DFT results

PBEsol on rescaled r2SCAN geometries gives the Si_Ru + O_i defect complex in hexagonal Ru (space group P63/mmc, #194) (supercell with 96 lattice sites) (remark: not checked against measurements) an E_bind for the most energetically favourable geometry found (positive if bound) of 1.329 eV.